First-principles data

Calculations on a near-interface V_Ga at HfO₂/GaAs(110) (interface 2 (HfO₂ at the lower (110) face of GaAs), 1.1 Å into GaAs, bonded to 3 As + 1 O) with HSE06 (remark: one site in one model; one charge is only metastable; the defect moves or rebonds away from this site; this method missed its lab check) yield a +1/0 CTL relative to the GaAs VBM of -0.05 eV, a conduction band minimum of GaAs minus the (+1/0) charge transition level of 1.30 eV, an E(+1/0) − EV, with EV of amorphous HfO₂ of 3.06 eV and a depth of the (+1/0) defect level below the conduction band edge of amorphous HfO₂ of 2.49 eV.
With r2SCAN, we obtain for an O vacancy carrying 2 added H near the interface of an Al₂O₃ layer on Ga-terminated GaAs(001) (0.1 Å into the amorphous Al2O3 from interface 1, the upper cation-terminated (001) face of GaAs against Al2O3) (remark: one site in one model; one charge is only metastable; includes a wider rearrangement of the stack; the same calculation in HSE06 missed its lab check) a +2/+1 CTL relative to the GaAs VBM of 1.44 eV, a +1/0 CTL relative to the GaAs VBM of -0.12 eV and a 0/-2 CTL relative to the GaAs VBM of 1.09 eV.